First-principles data

compound, system, functional, remark, result
"gallium-doped Hf0.5Zr0.5O2 in the polar Pca2_1 phase, Ga on 6.25% of cation sites with compensating V_O on 1.56% of O sites", "(001)-oriented film at +1% biaxial strain, single Hf15Zr15Ga2O63 special quasirandom structure", r²SCAN+rVV10, -, volume per cation site 33.82 Å³; mean polar displacement of the anions from their fluorite sites 0.236 Å; mean in-plane stress (positive if tensile) 4.0 GPa
"antipolar orthorhombic (Pbca) Hf0.5Zr0.5O2 doped with 12.5 cat.% Yb, charge-compensated by oxygen vacancies on 3.12% of the O sites", "unstressed, disorder represented by a single Hf14Zr14Yb4O62 quasirandom cell", r²SCAN+rVV10, -, volume per cation site 33.92 Å³
tetragonal (P42/nmc) HfO2 with Sc on 6.25% of the cation sites and compensating vacancies on 1.56% of the O sites, "clamped to the polar phase's (001) plane at 0% biaxial strain, in its own lowest orientation, one quasi-random Hf30Sc2O63 cell", r²SCAN+rVV10, "the tetragonal cell is distorted, and is tetragonal only on average", volume per cation site 33.24 Å³; mean in-plane stress (positive if tensile) 0.6 GPa
layered hexagonal (held flat) GaN with La on 33.3% of the cation sites, "clamped to the wurtzite phase's (0001) plane at +3% biaxial strain, one quasi-random Ga32La16N48 cell", r²SCAN+rVV10, -, volume per cation site 29.66 Å³; c/a ratio 1.551; mean in-plane stress (positive if tensile) -1.7 GPa
non-polar orthorhombic (Pbcn) Hf0.5Zr0.5O2 with Ce on 6.25% of the cation sites, "clamped to the polar phase's (001) plane at 0% biaxial strain, in its own lowest orientation, one quasi-random Hf15Zr15Ce2O64 cell", r²SCAN+rVV10, -, volume per cation site 37.39 Å³; mean in-plane stress (positive if tensile) 4.5 GPa
polar orthorhombic (space group No. 29) Hf0.5Zr0.5O2 co-substituted with La (6.25% of cation sites) and Ge (3.12% of cation sites) plus compensating O-site vacancies (1.56% of O sites), "fully relaxed, one Zr15Hf14La2GeO63 SQS, uniform shift-across (SA) switching path through Pbcm, O passing through the cation planes", r²SCAN+rVV10, -, volume per cation site (at the transition state) 33.69 Å³; computed band gap (at the transition state) 4.1 eV
"La,Nb-codoped polar orthorhombic Hf0.5Zr0.5O2 (Pca2₁) with 12.5% La and 12.5% Nb on the cation sites", "fully relaxed, one Hf12Zr12La4Nb4O64 SQS, uniform shift-across (SA) switching path through Pbcm, O passing through the cation planes", r²SCAN+rVV10, -, volume per cation site (at the transition state) 34.21 Å³; computed band gap (at the transition state) 3.3 eV
"Lu,Nb-codoped polar orthorhombic HfO2 (Pca2₁) with 6.25% Lu and 6.25% Nb on the cation sites", "zero stress, single Hf28Lu2Nb2O64 SQS, homogeneous polarization switching via the tetragonal phase", r²SCAN+rVV10, -, volume per cation site (at the transition state) 33.39 Å³; computed band gap (at the transition state) 3.7 eV
polar orthorhombic (Pca21) Hf0.5Zr0.5O2 with Gd on 12.5% of the cation sites and compensating vacancies on 3.12% of the O sites, "(111) film at 0% biaxial strain, one quasi-random Hf14Zr14Gd4O62 cell", r²SCAN+rVV10, -, volume per cation site 34.48 Å³; mean polar displacement of the anions from their fluorite sites 0.237 Å; mean in-plane stress (positive if tensile) 0.6 GPa
"Y,Ta-codoped polar orthorhombic ZrO2 (Pca2₁) with 6.25% Y and 6.25% Ta on the cation sites", "on a (001) polar-phase template at -2% epitaxial strain, in its own energetically favored orientation, one Zr28Y2Ta2O64 quasirandom configuration", r²SCAN+rVV10, -, volume per cation site 33.96 Å³; mean in-plane stress (positive if tensile) -0.8 GPa
"layered hexagonal phase of GaN with an indium cation fraction of 33.3%, constrained to stay flat", "unstressed, disorder represented by a single Ga32In16N48 quasirandom cell", r²SCAN+rVV10, -, volume per cation site 24.70 Å³; c/a ratio 1.404
"non-polar orthorhombic (Pbcn) HfO2 with Al on 12.5% of the cation sites and compensating vacancies on 3.12% of the O sites, with the dopants filling adjacent cation planes in turn, normal to the polar phase's b axis", "σ = 0, Hf28Al4O62 supercell", r²SCAN+rVV10, -, volume per cation site 35.15 Å³
"gadolinium-doped Hf0.5Zr0.5O2 in the polar Pca2_1 phase, Gd on 6.25% of cation sites with compensating V_O on 1.56% of O sites", "on a (111) polar-phase template at -2% epitaxial strain, in its own energetically favored orientation, one Hf15Zr15Gd2O63 quasirandom configuration", r²SCAN+rVV10, -, volume per cation site 33.24 Å³; mean in-plane stress (positive if tensile) -7.7 GPa
P42/nmc tetragonal modification of ZrO2, "epitaxial constraint: polar phase (111), biaxial strain +1%, orientation chosen by lowest energy for this phase", r²SCAN+rVV10, -, volume per cation site 33.94 Å³; mean in-plane stress (positive if tensile) 2.4 GPa
polar orthorhombic (Pca21) Hf0.5Zr0.5O2 with uncompensated vacancies on 1.56% of the O sites, "clamped to the polar phase's (001) plane at -2% biaxial strain, in its own lowest orientation, one quasi-random Hf16Zr16O63 cell", r²SCAN+rVV10, -, volume per cation site 33.44 Å³; mean in-plane stress (positive if tensile) -0.2 GPa
antipolar orthorhombic (Pbca) Hf0.5Zr0.5O2 with Sm on 18.8% of the cation sites and compensating vacancies on 4.69% of the O sites, "stress-free, one quasi-random Hf13Zr13Sm6O61 cell", r²SCAN+rVV10, the antipolar phase is strongly distorted, volume per cation site 34.69 Å³
"polar orthorhombic (Pca21) Hf0.5Zr0.5O2 with La on 3.12% of the cation sites, Y on 3.12% of the cation sites and compensating vacancies on 1.56% of the O sites", "stress-free, one quasi-random Hf15Zr15LaYO63 cell", r²SCAN+rVV10, -, volume per cation site 33.94 Å³; mean polar displacement of the anions from their fluorite sites 0.278 Å
"indium-doped HfO2 in the polar Pca2_1 phase, In on 12.5% of cation sites with compensating V_O on 3.12% of O sites", "fully relaxed, one Hf28In4O62 SQS, uniform shift-across (SA) switching path through Pbcm, O passing through the cation planes", r²SCAN+rVV10, -, volume per cation site (at the transition state) 32.95 Å³; computed band gap (at the transition state) 3.6 eV
"beryllium- and silicon-codoped wurtzite AlN, with 12.5% and 12.5% of cation sites occupied, respectively", "fully relaxed, one Al36Be6Si6N48 SQS, lowest unconstrained polarization switching pathway found for 48 f.u.", r²SCAN+rVV10, -, volume per cation site (at the transition state) 20.20 Å³; c/a ratio (at the transition state) 1.626; computed band gap (at the transition state) 3.9 eV
"antipolar orthorhombic (Pbca) ZrO2 doped with 6.25 cat.% In, charge-compensated by oxygen vacancies on 1.56% of the O sites", "unstressed, disorder represented by a single Zr30In2O63 quasirandom cell", r²SCAN+rVV10, -, volume per cation site 33.81 Å³
t-HfO2:Ca (P42/nmc) with 9.38% Ca on the cation sublattice and 4.69% charge-compensating V_O on the O sublattice, "unstressed, disorder represented by a single Hf29Ca3O61 quasirandom cell", r²SCAN+rVV10, "the tetragonal cell is distorted, and is tetragonal only on average; nearer to cubic than to tetragonal", volume per cation site 33.19 Å³
Zn/V co-doped rocksalt AlN with 4.17% Zn and 2.08% V on the cation sites, "unstressed, disorder represented by a single Al45Zn2VN48 quasirandom cell", r²SCAN+rVV10, -, volume per cation site 16.61 Å³
"barium-doped HfO2 in the polar Pca2_1 phase, Ba on 3.12% of cation sites with compensating V_O on 1.56% of O sites", "(001) film, in-plane biaxial strain 0%, a single quasi-random Hf31BaO63 configuration, best (lowest) unconstrained path found for reversing P in 32 f.u.", r²SCAN+rVV10, -, volume per cation site (at the transition state) 33.45 Å³; computed band gap (at the transition state) 4.5 eV
monoclinic P21/c ZrO2 with 6.25% cation-site In doping and 1.56% of O sites vacant for charge compensation, "on a (111) polar-phase template at +2% epitaxial strain, in its own energetically favored orientation, one Zr30In2O63 quasirandom configuration", r²SCAN+rVV10, -, volume per cation site 34.08 Å³; mean in-plane stress (positive if tensile) -2.0 GPa